Computed values

HfCoNiSi2 [I-4m2] by vdW-DF-cx => density of states within about 0.2 eV of the Fermi energy 0.750 states/eV per atom, highest spin moment of any atom 0.001 μB